DFT results

DFT (PBEsol) predicts that the Sn$_{\mathrm{Zn}}$ defect (site 3 of 4) in Mg$_3$RhZn$_8$ (space group R3m, no. 160) (3.12% Sn substitution) has an average DOS within approximately ±0.4 eV of the Fermi level of 0.252 states/eV per atom. r2SCAN+SOC predicts that the In$_{\mathrm{Ir}}$ defect (13-fold site) in Ir$_3$Si (space group I4/mcm, no. 140) (1 out of 24) has an average DOS within approximately ±0.4 eV of the Fermi level of 0.520 states/eV per atom. r2SCAN+SOC gives the Si$_{\mathrm{Ge}}^{×}$ defect (site 5 of 6) in Ge$_6$Si$_5$C (space group Pm, no. 6) (calculated in a cell of 72 atoms) an average DOS within approximately ±0.4 eV of the Fermi level of 0.052 states/eV per atom. LAK gives CaMg11Pd (space group P-1) an average DOS within approximately ±0.4 eV of the Fermi level of 0.455 states/eV per atom. optB88-vdW gives the V$_{\mathrm{Ag}}^{×}$ defect (13-fold site) in Mg$_5$Ag$_5$Zn$_2$ (space group C2/m, no. 12) (calculated in a cell of 36 atoms) an average DOS within approximately ±0.4 eV of the Fermi level of 0.300 states/eV per atom. DFT (r2SCAN) predicts that the N$_{\mathrm{C}}$ defect in ScB$_2$C (space group Pmma, no. 51) (1 out of 8) has an average DOS within approximately ±0.4 eV of the Fermi level of 0.230 states/eV per atom. rev-vdW-DF2 predicts that the V$_{\mathrm{S}}^{×}$ defect (site 6 of 7) in ordered NbMoS$_{3.5}$Se$_{0.5}$ (space group Pm, no. 6) (calculated in a cell of 24 atoms) has an average DOS within approximately ±0.4 eV of the Fermi level of 0.482 states/eV per atom. hybrid DFT (HSE06) gives the N$_{\mathrm{i}}^{×}$ defect in NpSbSe (space group P4/nmm, no. 129) (calculated in a cell of 24 atoms) an average DOS within approximately ±0.4 eV of the Fermi level of 0.209 states/eV per atom, a degree of spin polarisation around E$_F$ of 34.93 %, a net spin magnetization integrated over the cell of 29.98 μB and a maximum local spin moment of 3.681 μB. hybrid DFT (HSE06) predicts that a neutral C interstitial in Nb11W5 (space group Pm-3m) (32-atom cell) has an average DOS within approximately ±0.4 eV of the Fermi level of 0.761 states/eV per atom. OFR2 predicts that Co$_2$AlGe (space group P4/mmm, no. 123) has an average DOS within approximately ±0.4 eV of the Fermi level of 0.519 states/eV per atom. HISS predicts that Ba$_4$AgGe (space group C2/c, no. 15) has an average DOS within approximately ±0.4 eV of the Fermi level of 0.725 states/eV per atom. DFT (r2SCAN) predicts that CaYPt$_4$Sn$_2$ (space group P$\bar{6}$m2, no. 187) has an average DOS within approximately ±0.4 eV of the Fermi level of 0.462 states/eV per atom. r2SCAN+SOC gives a neutral La interstitial in La3W2N6 (space group I4/mmm) (33-atom cell) an average DOS within approximately ±0.4 eV of the Fermi level of 0.307 states/eV per atom. DFT (PBEsol) gives Nb substituting for Ti in Ti2ZnN (space group P63/mmc) (1 in 16) an average DOS within approximately ±0.4 eV of the Fermi level of 0.539 states/eV per atom. GAM predicts that the V$_{\mathrm{Y}}^{×}$ defect (14-fold site) in Y$_6$NiSn$_2$ (space group P$\bar{6}$2m, no. 189) (calculated in a cell of 27 atoms) has an average DOS within approximately ±0.4 eV of the Fermi level of 1.124 states/eV per atom. r2SCAN+D3(BJ)+SOC predicts that N substituting for C in Ti3PtC2 (space group P63/mmc) (1 in 16) has an average DOS within approximately ±0.4 eV of the Fermi level of 0.507 states/eV per atom. DFT-LDA predicts that a neutral Si vacancy (site 2 of 4) in Si7C3 (space group I-4m2) (50-atom cell) has an average DOS within approximately ±0.4 eV of the Fermi level of 0.084 states/eV per atom. r2SCAN+rVV10 predicts that BaSr$_2$FeSn$_2$O$_9$ (space group P$\bar{3}$m1, no. 164) has an average DOS within approximately ±0.4 eV of the Fermi level of 0.092 states/eV per atom, a degree of spin polarisation around E$_F$ of 97.93 % and a maximum local spin moment of 3.435 μB. DFT-LDA gives Ti substituting for Ta (site 1 of 2) in 1T'-TaTe2 (space group C2/m) (1 in 9) an average DOS within approximately ±0.4 eV of the Fermi level of 0.461 states/eV per atom. PBEsol+SOC gives β-Sn an average DOS within approximately ±0.4 eV of the Fermi level of 0.497 states/eV per atom. hybrid DFT (HSE06) predicts that Fe2PdCo6 (space group C2/m) has an average DOS within approximately ±0.4 eV of the Fermi level of 0.416 states/eV per atom, a degree of spin polarisation around E$_F$ of -50.30 % and a maximum local spin moment of 3.309 μB. DFT (r2SCAN) gives CeIrIn$_5$ (space group P4/mmm, no. 123) an average DOS within approximately ±0.4 eV of the Fermi level of 0.567 states/eV per atom, a degree of spin polarisation around E$_F$ of 32.36 % and a maximum local spin moment of 0.932 μB. r2SCAN+rVV10 gives the V$_{\mathrm{Rh}}^{×}$ defect in Ti$_2$Ru$_3$RhAl$_2$ (space group Pmm2, no. 25) (calculated in a cell of 32 atoms) an average DOS within approximately ±0.4 eV of the Fermi level of 0.332 states/eV per atom. DFT-LDA gives Hf$_8$PtAu$_{15}$Al$_8$ (space group F$\bar{4}$3m, no. 216) (remark: doubtful) an average DOS within approximately ±0.4 eV of the Fermi level of 0.273 states/eV per atom.